Calculations on Se_Sb (site 4 of 4) in In₅Al₃As₄Sb₄ (space group #160) (1 out of 12) with PBEsol (remark: doubtful: it relaxed to a cell whose proportions differ from the given one's by over 8%) yield an energy of substitution of -0.22 eV.
With TM, we obtain for Mg₅Bi (space group #155) (remark: doubtful: it includes the strain energy of another functional's geometry) a ΔHf of -0.04 eV/atom.